Crystal, Symmetry, Case, Theory, Remark, Result
Co2Pd, P-3m1, "(11-20) surface, 6.4 Å film", DFT (PBE), -, computed band gap 0.00 eV
PdNiGe, P4/nmm, "neutral Ni vacancy, 24-atom cell, from the pure elements", DFT-LDA, doubtful: it includes the strain energy of another functional's geometry, formation energy 1.34 eV
C15 YIr₂, "Fd-3m, no. 227", "neutral iridium-site vacancy (V_Ir), 24-site supercell", LAK, -, density of states within about 0.4 eV of the Fermi level 0.697 states/eV per atom
MgCdZnHgTe₄, "Aem2, no. 39", -, DFT (PBE), -, hole mass (harmonic mean over directions) 0.158 m_e; energy of mixing from MgCdHg2Te4 and MgCdZn2Te4 in the Pmm2 structure -1.751 meV/atom
Zn₄SSeTe₂, "P3m1, no. 156", "neutral antisite sulfur on the tellurium sublattice (S_Te) (site 2 of 2), vs. pure elements, 32 atoms/cell", PET-MAD-S 1.6 (machine-learned potential), -, formation energy -0.80 eV
Mg₂Cr₂P₂BrCl, "Cmm2, no. 35", -, r2SCAN meta-GGA, -, magnetic moment 1.00 μB/atom
CdZn3O4, Pm, "Cu substituting for Zn (site 1 of 3), 1 in 12", r2SCAN meta-GGA, -, substitution energy 2.48 eV
L12 Ni₃Fe, -, "neutral interstitial hydrogen (Hᵢ), 32-site supercell", DFT-LDA, -, spin polarisation near the Fermi level -52.73 %; net spin moment of the cell 35.91 μB; largest spin moment on one atom 2.718 μB
intermetallic TaW₂Mo₂, "C2/m, no. 12", "(100) slab, t_film = 6.5 Å", DFT (PBEsol), -, density of states within about 0.2 eV of the Fermi level 0.967 states/eV per atom
rock salt yttrium bismuthide, -, "(001) slab, t_film = 15.8 Å", DFT (PBE), -, mean distance to the nearest neighbour 3.119 Å; distance between the film's outermost nuclei 12.97 Å; shortest distance between two atoms 3.054 Å
rhombohedral perovskite BiAlO₃, -, -, r2SCAN meta-GGA, -, volume 11.1 Å³/atom
GeAsSe, -, "indium at the germanium position (In_Ge) (site 2 of 2) in a sheet, substitution level 1/8", DFT (PBEsol), -, substitution energy 0.73 eV